DFT results

## SrPtNiGa2 (P4/nmm), neutral Ga vacancy (4-fold site), 30-atom cell, from the pure elements
PET-OMat-S (machine-learned potential) results
defect formation enthalpy ΔHf: 1.50 eV

## Li2HgBr4 (I-42m), neutral Hg-on-Li antisite, 35-atom cell, from the pure elements
MACE-MPA-0 (machine-learned potential) results
defect formation enthalpy ΔHf: 2.86 eV